{"formula": "CdSnO3 crystallized as a defect pyrochlore", "case": "stress-free", "xc": "PBEsol", "remark": "not checked against measurements; the defect-pyrochlore cell's phonons weren't tested", "energy relative to the perovskite phase [meV per formula unit]": 1054.6}
{"formula": "hexagonal 4H polymorph of NdInO3", "case": "stress-free", "xc": "HSE06 on r2SCAN+rVV10 geometries", "remark": "not checked against measurements; the 4H hexagonal cell is probably only metastable; the 4H hexagonal cell's phonons weren't tested", "energy relative to the perovskite phase [meV per formula unit]": 475.1}
{"formula": "ilmenite-type CaSnO3", "case": "stress-free", "xc": "HSE06 on r2SCAN+rVV10 geometries", "remark": "not checked against measurements; the ilmenite-type cell's phonons weren't tested", "energy relative to the perovskite phase [meV per formula unit]": -1.8}
{"formula": "defect-pyrochlore PbHfO3", "case": "stress-free", "xc": "LDA", "remark": "not checked against measurements; the defect-pyrochlore cell's phonons weren't tested", "energy relative to the perovskite phase [meV per formula unit]": 665.3}
{"formula": "hexagonal 4H polymorph of AgNbO3", "case": "stress-free", "xc": "r2SCAN+rVV10", "remark": "not checked against measurements; the 4H hexagonal cell's phonons weren't tested", "energy relative to the perovskite phase [meV per formula unit]": 509.7}
{"formula": "defect-pyrochlore BaTiO3", "case": "stress-free", "xc": "PBEsol", "remark": "not checked against measurements; the defect-pyrochlore cell is probably only metastable; the defect-pyrochlore cell's phonons weren't tested", "energy relative to the perovskite phase [meV per formula unit]": 1739.5}
{"formula": "CdHfO3 crystallizing in the ilmenite structure type", "case": "stress-free", "xc": "r2SCAN+rVV10", "remark": "not checked against measurements; the ilmenite-type cell's phonons weren't tested", "energy relative to the perovskite phase [meV per formula unit]": 56.4}
{"formula": "hexagonal 4H polymorph of DyAlO3", "case": "stress-free", "xc": "r2SCAN+rVV10", "remark": "not checked against measurements; the 4H hexagonal cell's phonons weren't tested", "energy relative to the perovskite phase [meV per formula unit]": 596.9}
{"formula": "hexagonal 4H polymorph of KNbO3", "case": "stress-free", "xc": "LDA", "remark": "not checked against measurements; the 4H hexagonal cell's phonons weren't tested", "energy relative to the perovskite phase [meV per formula unit]": 590.2}
{"formula": "NdAlO3 crystallizing in the ilmenite structure type", "case": "stress-free", "xc": "HSE06 on r2SCAN+rVV10 geometries", "remark": "not checked against measurements; the ilmenite-type cell's phonons weren't tested", "energy relative to the perovskite phase [meV per formula unit]": 1281.2}
{"formula": "4H hexagonal CaTiO3", "case": "stress-free", "xc": "HSE06 on r2SCAN+rVV10 geometries", "remark": "not checked against measurements; the 4H hexagonal cell's phonons weren't tested", "energy relative to the perovskite phase [meV per formula unit]": 373.3}
{"formula": "PbSnO3 crystallized as a defect pyrochlore", "case": "stress-free", "xc": "r2SCAN+rVV10", "remark": "not checked against measurements; the defect-pyrochlore cell's phonons weren't tested", "energy relative to the perovskite phase [meV per formula unit]": 353.3}
{"formula": "CaZrO3 crystallized as a defect pyrochlore", "case": "stress-free", "xc": "LDA", "remark": "not checked against measurements; the defect-pyrochlore cell is probably only metastable; the defect-pyrochlore cell's phonons weren't tested", "energy relative to the perovskite phase [meV per formula unit]": 1778.3}
{"formula": "SrZrO3 crystallized as a defect pyrochlore", "case": "stress-free", "xc": "LDA", "remark": "not checked against measurements; the defect-pyrochlore cell's phonons weren't tested", "energy relative to the perovskite phase [meV per formula unit]": 1489.3}
{"formula": "NaTaO3 crystallized as a defect pyrochlore", "case": "stress-free", "xc": "r2SCAN+rVV10", "remark": "not checked against measurements; the defect-pyrochlore cell's phonons weren't tested", "energy relative to the perovskite phase [meV per formula unit]": 644.6}
{"formula": "hexagonal 4H polymorph of GdAlO3", "case": "stress-free", "xc": "HSE06 on r2SCAN+rVV10 geometries", "remark": "not checked against measurements; the 4H hexagonal cell's phonons weren't tested", "energy relative to the perovskite phase [meV per formula unit]": 525.2}
{"formula": "defect-pyrochlore CdTiO3", "case": "stress-free", "xc": "r2SCAN+rVV10", "remark": "not checked against measurements; the defect-pyrochlore cell is probably only metastable; the defect-pyrochlore cell's phonons weren't tested", "energy relative to the perovskite phase [meV per formula unit]": 1569.1}
{"formula": "hexagonal 4H polymorph of BaSnO3", "case": "stress-free", "xc": "HSE06 on r2SCAN+rVV10 geometries", "remark": "not checked against measurements; the 4H hexagonal cell's phonons weren't tested", "energy relative to the perovskite phase [meV per formula unit]": 346.1}
{"formula": "hexagonal 4H polymorph of BaCeO3", "case": "stress-free", "xc": "PBEsol", "remark": "not checked against measurements; the 4H hexagonal cell's phonons weren't tested", "energy relative to the perovskite phase [meV per formula unit]": 570.0}
{"formula": "defect-pyrochlore SrHfO3", "case": "stress-free", "xc": "r2SCAN+rVV10", "remark": "not checked against measurements; the defect-pyrochlore cell's phonons weren't tested", "energy relative to the perovskite phase [meV per formula unit]": 1726.1}
{"formula": "PrAlO3 crystallizing in the ilmenite structure type", "case": "stress-free", "xc": "r2SCAN+rVV10", "remark": "not checked against measurements; the ilmenite-type cell's phonons weren't tested", "energy relative to the perovskite phase [meV per formula unit]": 1621.5}
{"formula": "hexagonal 4H polymorph of LaScO3", "case": "stress-free", "xc": "HSE06 on r2SCAN+rVV10 geometries", "remark": "not checked against measurements; the 4H hexagonal cell's phonons weren't tested", "energy relative to the perovskite phase [meV per formula unit]": 551.0}
{"formula": "4H hexagonal PbZrO3", "case": "stress-free", "xc": "r2SCAN+rVV10", "remark": "not checked against measurements; the 4H hexagonal cell's phonons weren't tested", "energy relative to the perovskite phase [meV per formula unit]": 457.8}
{"formula": "ilmenite-type YScO3", "case": "stress-free", "xc": "LDA", "remark": "not checked against measurements; the ilmenite-type cell's phonons weren't tested", "energy relative to the perovskite phase [meV per formula unit]": 272.3}
{"formula": "ilmenite-type NdGaO3", "case": "stress-free", "xc": "HSE06 on r2SCAN+rVV10 geometries", "remark": "not checked against measurements; the ilmenite-type cell's phonons weren't tested", "energy relative to the perovskite phase [meV per formula unit]": 902.9}
{"formula": "SrCeO3 crystallized as a defect pyrochlore", "case": "stress-free", "xc": "PBEsol", "remark": "not checked against measurements; the defect-pyrochlore cell is probably only metastable; the defect-pyrochlore cell is partly reconstructed; the defect-pyrochlore cell's phonons weren't tested", "energy relative to the perovskite phase [meV per formula unit]": 313.1}
{"formula": "hexagonal 4H polymorph of LaAlO3", "case": "stress-free", "xc": "PBEsol", "remark": "not checked against measurements; the 4H hexagonal cell's phonons weren't tested", "energy relative to the perovskite phase [meV per formula unit]": 405.3}
{"formula": "CaGeO3 crystallizing in the ilmenite structure type", "case": "stress-free", "xc": "PBEsol", "remark": "not checked against measurements; the ilmenite-type cell's phonons weren't tested", "energy relative to the perovskite phase [meV per formula unit]": 27.2}
{"formula": "hexagonal 4H polymorph of BiScO3", "case": "stress-free", "xc": "LDA", "remark": "not checked against measurements; the 4H hexagonal cell's phonons weren't tested", "energy relative to the perovskite phase [meV per formula unit]": 378.7}
{"formula": "LaYbO3 crystallizing in the ilmenite structure type", "case": "stress-free", "xc": "r2SCAN+rVV10", "remark": "not checked against measurements; the ilmenite-type cell's phonons weren't tested", "energy relative to the perovskite phase [meV per formula unit]": 418.3}
{"formula": "defect-pyrochlore CdZrO3", "case": "stress-free", "xc": "HSE06 on r2SCAN+rVV10 geometries", "remark": "not checked against measurements; the defect-pyrochlore cell is probably only metastable; the defect-pyrochlore cell's phonons weren't tested", "energy relative to the perovskite phase [meV per formula unit]": 1813.6}
{"formula": "hexagonal 4H polymorph of LaYO3", "case": "stress-free", "xc": "HSE06 on r2SCAN+rVV10 geometries", "remark": "not checked against measurements; the 4H hexagonal cell is probably only metastable; the 4H hexagonal cell is partly reconstructed; the 4H hexagonal cell's phonons weren't tested", "energy relative to the perovskite phase [meV per formula unit]": 396.0}